First-principles data

| Crystal | Space group | Case | Theory | Remark | Net moment [μB/atom] |
|---|---|---|---|---|---|
| IrNiFe2Ge8 | Immm | - | hybrid DFT (HSE06) | - | 0.2 |
| Cu2ScO4 | I41/a | - | hybrid DFT (HSE06) | - | 0.1 |
| NiCo4Fe4Mn | P4mm | - | vdW-DF2 | - | 1.5 |
| Mg6FeGe2 | P-62m | -4.5% biaxial strain in the (11-20) plane, other dimensions held | BEEF-vdW | - | 0.2 |
| Fe3RhTa4 | P4/mmm | +2.25% shear strain between [100] and [001] | hybrid DFT (HSE06) | - | 0.7 |
| Ag7Mo | I4/mmm | - | DFT (PBEsol) | not the ground state | 0.0 |
| FeLu2LiO6 | R-3 | spins 120° spiral | hybrid DFT (HSE06) | - | 0.0 |
| SnMnNa2S4 | I-4 | on the lattice of Na2MnSnSe4 | DD-PBE0 | - | 0.0 |
| WVS3Se | P3m1 | at 4 GPa | MS-PBEl | - | 0.1 |
| Co3Fe | Pm-3m | on the lattice of TiCo3 | DFT (PBEsol) | doubtful | 1.9 |
| CrMn2GeS6 | R3 | - | HISS | - | 1.0 |
| Ru2Ag2Co | R3m | - | BEEF-vdW | - | 0.3 |